Simulation summary

According to HISS, the chlorine-on-oxygen substitutional defect in InGaZnO4 (amorphous, low density, 5.53 g/cm³) (first shell of the O site before the defect is introduced: Ga at 1.86 Å, Zn at 1.96 Å, In at 2.11 Å) (remark: a learned potential made the glass; not checked against measurements; one site in one model) has a (+1/−1) transition level below the conduction band of -0.06 eV.

According to HSE06 on r2SCAN+rVV10 geometries, an (010)-oriented 180° domain boundary in polar orthorhombic Hf0.857La0.071Ta0.071O2, space group Pca2_1 (tetragonal component switched, polar layers matched across the boundary, locally orthorhombic Pbca, one sample of random alloy disorder on 168 sites) (remark: not checked against measurements) has a DW energy of -29 mJ/m² and a mean barrier for the wall to move one step, held flat (with oxygen crossing the cation plane) of 316 mJ/m².